bare TiN(100) versus amorphous SiO2 with 4.1 OH per nm², initial uptake of W(CO)6 after the inhibitor butanethiol (100 Pa; a layer with a one-molecule gap in each cell wherever it stays), precursor at 10 Pa / transition-state theory on optB88-vdW//r2SCAN+rVV10 (no better than guessing on published processes) (remark: r2SCAN+rVV10 missed its lab check on sticking probabilities; first steps on ideal surfaces, not a film's selectivity; one patch of a glass that a learned potential made; the slab has a lower form; this approach missed its lab check on selectivity; uptake on TiN(100) may be too high) / lg of the uptake rate on TiN(100) relative to that on SiO<sub>2</sub>, at 150 °C -23.9 / lg of the uptake rate on TiN(100) relative to that on SiO<sub>2</sub>, at 250 °C -20.4